Formula, Symmetry, System, Method, Calculated band gap [eV], experiment
barium zincate, "Cmcm, orthorhombic", +2% (010) biaxial strain, AM05, 2.23, -
Al1 In1 Zn1 Zr1, "Pmmm, orthorhombic", -, HSE06 hybrid DFT, 0.00, -
Cd1 Cl6 Cs1 Tl1, "P312, trigonal", +0.75% (0001) biaxial strain, r2SCAN50+SOC, 6.48, -
Heusler MgNi2In, Fm-3m, -, PBEsol+DMFT, 0.00, -
KAgZrF6, P312, at 20 GPa, WC, 1.90, -
magnesium telluride, "R-3m, rhombohedral", +0.5% (0001) biaxial strain, rev-vdW-DF2, 1.99, "unstrained MgTe (zincblende, F-43m): band gap = 3.4 eV (direct, low temperature)"
A15 V3Ir, "Pm-3n, cubic", uniaxial [001] strain of +1.5%, BEEF-vdW, 0.00, "unstrained V3Ir (A15, Pm-3n): band gap = 0 eV (a metal, no gap)"
Ba1 Nb2 O8 Ti1, "P-3m1, trigonal", "ε = +3% along [11-20], all other strain components zero", DD-r2SCANH, 5.65, -